formula & space group & functional & result \\
\hline
Ca3CdO4 & Pmmn & AMSET without the carriers' screening of phonons (r2SCAN's bands fitted to HSE06's, with spin-orbit coupling) & relative contribution of polar optical phonons to hole scattering in the pure crystal at 900 K 97 %; ratio of the maximum p-type power factor along the best axis to the worst-axis power factor at the same carrier concentration (AMSET, 900 K) 1000; maximum p-type power factor along the best axis at 900 K from AMSET 18.1 μW/(cm K²); AMSET-predicted p-type electrical conductivity at a carrier density of 10¹⁹ cm⁻³ and T = 900 K 2 S/cm; μp from AMSET at 900 K and 10¹⁹ holes/cm³ 1 cm2/V·s \\
Ge3Sb3Sc10 & P-62m & r²SCAN & E_f -0.92 eV per atom \\